Simulation summary

ωB97M(2)//PBE0-D3(BJ) gives the gas-phase reaction PtCl4 → PtCl3 + Cl (remark: not checked against measurements; the functionals disagree widely) a ΔH_diss(298 K) of the bond of 176.7 kJ mol⁻¹.
PBE0-D3(BJ) predicts that the gas-phase reaction ReO3(NH2) → ReO3 + NH2 (remark: not checked against measurements) has a ΔH_diss(298 K) of the bond of 385.0 kJ mol⁻¹ and a ΔrS(298 K, 1 bar) of 155 J/(mol K).
r2SCAN-D4//PBE0-D3(BJ) predicts that the gas-phase reaction Hf(SiCl3)(NMe2)3 → Hf(NMe2)3 + SiCl3 (remark: not checked against measurements) has a ΔH_diss(298 K) of the bond of 315.6 kJ mol⁻¹.
r2SCAN-D4//PBE0-D3(BJ) predicts that the gas-phase reaction Rh(C5Me5)(chd) → Rh(chd) + C5Me5 (chd: 1,3-cyclohexadiene) (remark: not checked against measurements; a structure keeps a stray imaginary mode) has a ΔH_diss(298 K) of the bond of 429.2 kJ mol⁻¹.
ωB97M(2)//PBE0-D3(BJ) predicts that the gas-phase reaction SnCl3(NEt2) → SnCl3 + NEt2 (remark: not checked against measurements) has a ΔH_diss(298 K) of the bond of 259.5 kJ mol⁻¹.
r2SCAN-D4//PBE0-D3(BJ) gives the gas-phase reaction V(NtBu)F3 → V(NtBu)F2 + F a ΔH_diss(298 K) of the bond of 526.5 kJ mol⁻¹.
CCSD(T)//PBE0-D3(BJ) gives the gas-phase reaction Zr(SiCl3)Cl3 → ZrCl3 + SiCl3 (remark: not checked against measurements) a ΔH_diss(298 K) of the bond of 239.2 kJ mol⁻¹.
ωB97M(2)//PBE0-D3(BJ) gives the gas-phase reaction InH2(hmds) → InH2 + hmds (hmds: bis(trimethylsilyl)amido) (remark: not checked against measurements) a ΔH_diss(298 K) of the bond of 354.1 kJ mol⁻¹.
CCSD(T)//PBE0-D3(BJ) predicts that the gas-phase reaction PdCl2(PMe3)2 → PdCl2(PMe3) + PMe3 (remark: not checked against measurements) has a ΔH_diss(298 K) of the bond of 174.6 kJ mol⁻¹.
ωB97M-V//PBE0-D3(BJ) predicts that the gas-phase reaction Si3H8 → SiH(SiH3)2 + H has a ΔH_diss(298 K) of the bond of 363.5 kJ mol⁻¹, a ΔrG (298 K, 1 bar) of 326 kJ mol⁻¹, a ΔrG (500 K, 1 bar) of 301 kJ mol⁻¹ and a ΔrG (700 K, 1 bar) of 275 kJ mol⁻¹.
PBE0-D3(BJ) predicts that the gas-phase reaction B(NHtBu)3 → B(NHtBu)2 + NHtBu (remark: not checked against measurements) has a ΔH_diss(298 K) of the bond of 452.4 kJ mol⁻¹ and a ΔrS(298 K, 1 bar) of 221 J/(mol K).
ωB97M-V//PBE0-D3(BJ) gives the gas-phase reaction TeMeBr → TeMe + Br (remark: spin-orbit coupling is treated only roughly) a ΔH_diss(298 K) of the bond of 200.8 kJ mol⁻¹, a ΔrG (298 K, 1 bar) of 167 kJ mol⁻¹, a ΔrG (500 K, 1 bar) of 144 kJ mol⁻¹ and a ΔrG (700 K, 1 bar) of 121 kJ mol⁻¹.
CCSD(T)//PBE0-D3(BJ) gives the gas-phase reaction NiI2 → NiI + I (remark: spin-orbit coupling is treated only roughly; the program warned about an electronic state) a ΔH_diss(298 K) of the bond of 221.8 kJ mol⁻¹.
ωB97M-V//PBE0-D3(BJ) gives the gas-phase reaction SiF3(NHMe) → SiF3 + NHMe (remark: not checked against measurements) a ΔH_diss(298 K) of the bond of 472.5 kJ mol⁻¹, a ΔrG (298 K, 1 bar) of 423 kJ mol⁻¹, a ΔrG (500 K, 1 bar) of 388 kJ mol⁻¹ and a ΔrG (700 K, 1 bar) of 353 kJ mol⁻¹.
r2SCAN-D4//PBE0-D3(BJ) predicts that the gas-phase reaction WO3 → WO2 + O (remark: not checked against measurements) has a ΔH_diss(298 K) of the bond of 611.2 kJ mol⁻¹.
ωB97M-V//PBE0-D3(BJ) predicts that the gas-phase reaction PMe2(OiPr) → PMe2 + OiPr (remark: not checked against measurements) has a ΔH_diss(298 K) of the bond of 362.6 kJ mol⁻¹, a ΔrG (298 K, 1 bar) of 308 kJ mol⁻¹, a ΔrG (500 K, 1 bar) of 269 kJ mol⁻¹ and a ΔrG (700 K, 1 bar) of 231 kJ mol⁻¹.
ωB97M-V//PBE0-D3(BJ) gives the gas-phase reaction Si(OH)(OtBu)3 → Si(OtBu)3 + OH (remark: not checked against measurements) a ΔH_diss(298 K) of the bond of 584.2 kJ mol⁻¹, a ΔrG (298 K, 1 bar) of 535 kJ mol⁻¹, a ΔrG (500 K, 1 bar) of 501 kJ mol⁻¹ and a ΔrG (700 K, 1 bar) of 468 kJ mol⁻¹.
CCSD(T)//PBE0-D3(BJ) predicts that the gas-phase reaction TiCl4(py) → TiCl4 + pyridine (py: pyridine) (remark: not checked against measurements) has a ΔH_diss(298 K) of the bond of 67.4 kJ mol⁻¹.
ωB97M(2)//PBE0-D3(BJ) predicts that the gas-phase reaction In(nPr)3 → In(nPr)2 + nPr (remark: not checked against measurements) has a ΔH_diss(298 K) of the bond of 254.4 kJ mol⁻¹.
r2SCAN-D4//PBE0-D3(BJ) gives the gas-phase reaction Sb(SiMe3)Cl2 → SbCl2 + SiMe3 a ΔH_diss(298 K) of the bond of 228.4 kJ mol⁻¹.
CCSD(T)//PBE0-D3(BJ) gives the gas-phase reaction Sr(iPrCp)2 → Sr(iPrCp) + iPrCp (remark: not checked against measurements) a ΔH_diss(298 K) of the bond of 380.3 kJ mol⁻¹.
ωB97M-V//PBE0-D3(BJ) gives the gas-phase reaction Co(CO)2(NO)(CNMe) → Co(CO)(NO)(CNMe) + CO (CNMe: methyl isocyanide) (remark: this method missed its lab check; the functionals disagree widely; spin-contaminated) a ΔH_diss(298 K) of the bond of 112.1 kJ mol⁻¹, a ΔrG (298 K, 1 bar) of 63 kJ mol⁻¹, a ΔrG (500 K, 1 bar) of 29 kJ mol⁻¹ and a ΔrG (700 K, 1 bar) of -5 kJ mol⁻¹.
CCSD(T)//PBE0-D3(BJ) predicts that the gas-phase reaction VCp2 → VCp + Cp (remark: not checked against measurements) has a ΔH_diss(298 K) of the bond of 508.0 kJ mol⁻¹.
CCSD(T)//PBE0-D3(BJ) predicts that the gas-phase reaction CoCp(CO)(NCMe) → CoCp(CO) + MeCN (NCMe: acetonitrile) (remark: a ground state's spin is unsure; a large T1 diagnostic) has a ΔH_diss(298 K) of the bond of 91.2 kJ mol⁻¹.
r2SCAN-D4//PBE0-D3(BJ) predicts that the gas-phase reaction ZnCl2(SMe2) → ZnCl2 + Me2S (remark: not checked against measurements) has a ΔH_diss(298 K) of the bond of 78.4 kJ mol⁻¹.
ωB97M-V//PBE0-D3(BJ) predicts that the gas-phase reaction Ta(iPr)Cl4 → TaCl4 + iPr has a ΔH_diss(298 K) of the bond of 191.1 kJ mol⁻¹, a ΔrG (298 K, 1 bar) of 134 kJ mol⁻¹, a ΔrG (500 K, 1 bar) of 96 kJ mol⁻¹ and a ΔrG (700 K, 1 bar) of 59 kJ mol⁻¹.
r2SCAN-D4//PBE0-D3(BJ) predicts that the gas-phase reaction HfCpBr3 → HfCpBr2 + Br (remark: not checked against measurements) has a ΔH_diss(298 K) of the bond of 416.8 kJ mol⁻¹.
CCSD(T)//PBE0-D3(BJ) predicts that the gas-phase reaction SiCl2(NH2Me) → SiCl2 + MeNH2 (remark: not checked against measurements) has a ΔH_diss(298 K) of the bond of 106.5 kJ mol⁻¹.
ωB97M(2)//PBE0-D3(BJ) predicts that the gas-phase reaction GaH3(OMe2) → GaH3 + Me2O (remark: this method missed its lab check) has a ΔH_diss(298 K) of the bond of 66.7 kJ mol⁻¹.
r2SCAN-D4//PBE0-D3(BJ) predicts that the gas-phase reaction ScCp2Br → ScCp2 + Br (remark: not checked against measurements) has a ΔH_diss(298 K) of the bond of 428.7 kJ mol⁻¹.
PBE0-D3(BJ) predicts that the gas-phase reaction ZnMe2(SMe2) → ZnMe2 + Me2S (remark: not checked against measurements) has a ΔH_diss(298 K) of the bond of 24.5 kJ mol⁻¹ and a ΔrS(298 K, 1 bar) of 131 J/(mol K).
r2SCAN-D4//PBE0-D3(BJ) gives the gas-phase reaction Ta(NtBu)(NH2)3 → Ta(NtBu)(NH2)2 + NH2 (remark: not checked against measurements) a ΔH_diss(298 K) of the bond of 411.4 kJ mol⁻¹.